α-cristobalite SiO2(101) surface with 4.9 single silanol groups per nm², gain peak (mostly the O-H stretch of weakly hydrogen-bonded OH bonded to Si) in the infrared difference spectrum (after less before, reacting groups only, field normal to the surface, 20 cm-1 line width) of the step O-Ru(C5H5)* + HCOOH → O-Ru(O2CH)* + CpH (earlier: RuCp2 binds at O-H and loses Cp as CpH), lateral cell size 1.6 nm² by r2SCAN+rVV10 (remark: not checked against measurements; the product may have lower forms) => gain in integrated IR intensity per cell, taken as that of one line of matching height 12 km/mol